Crystal & Space group & Case & Theory & Remark & Net spin on the atom (in its Voronoi cell) [electrons] \\
\hline
monoclinic HfO2 & P21/c & Sc on Hf's site next to interstitial Cu, charge -1, spin 1/2, about C1 symmetry, nucleus: Hf with 7 O at 2.03 to 2.28 Å, 4.35 Å from the atom with the most spin & r2SCAN on HSE06 geometries & this charge is never the stable one & 0.021 \\